Calculated properties

According to r²SCAN, ZnSbF5 (space group #14) has an electrons per atom (filled shells, F 2p) of 5.7 and a band centre from the valence band top (filled shells, F 2p) of -3.75 eV.
At the r²SCAN level, LuAuIn (space group P-62m) shows an electrons per atom (filled shells, In 5s) of 1.1, a band centre from the Fermi level (filled shells, In 5s) of -6.24 eV, an electrons per atom (filled shells, In 5p) of 2.5 and a band centre from the Fermi level (filled shells, In 5p) of -3.07 eV.